DFT results

Crystal	Space group	Theory	Remark	Energy of mixing from HgZrS3 and CdZrS3 in the R-3c structure [meV/atom]
ordered Cd0.5Hg0.5ZrS3	#155	PBEsol	doubtful: the cell and its end members may not have kept one structure	0.292